r2SCAN meta-GGA run on intermetallic Mg5AgGa2 [Pbam] finished: net moment = 0.00 μB per atom
HSEsol run on K7Ca8Bi8CrCl48 [P1] (remark: the magnetic order is undecided) finished: net moment = 0.07 μB per atom
r2SCAN meta-GGA run on scandium tantalum carbide (Sc2TaC3) [Immm] finished: net moment = 0.00 μB per atom
HSEsol run on Mg24Zn8Te31S [R3m] finished: net moment = 0.00 μB per atom